Computed values

- H|Si1Ge1|F at +1% strain with 18×10¹² holes per cm²: our DFT code (LDA, charged gate) V_G -1.52 V, capacitive equivalent thickness 1.75 nm
- 2.5% compressively strained CN/Ge2/CH3 with a sheet electron concentration of 12×10¹² cm⁻²: Quantum ESPRESSO (PBE, charged gate) V_G -1.87 V, capacitive equivalent thickness 1.92 nm
- CN|Si4|Br at +2.6% strain with 20×10¹² electrons per cm²: VASP (PBE, rigid bands) V_G -1.77 V, capacitive equivalent thickness 1.80 nm
- H|Si2|CH3 at +0.7% strain with 12×10¹² holes per cm²: r2SCAN V_G -1.40 V, capacitive equivalent thickness 1.73 nm